## pristine copper (111) substrate, surface Cu atom (bonded to 9 Cu, and to Cl of the adsorbate; level with the adsorbate-free surface's top heavy atom; one of 3 alike) beside reacted WO2Cl2 (split into ClO2W (on Cu) and Cl (on Cu)), adsorption density 1.14 nm⁻²
PBEsol ΔSCF on r2SCAN+rVV10 geometries results
remark: its lab check passed, but had no case like this; other products may be lower
BE(Cu 2p3/2) relative to the Fermi edge with single-line experimental calibration: 932.60 eV
Cu 2p3/2 core-level shift with respect to the substrate line: -0.21 eV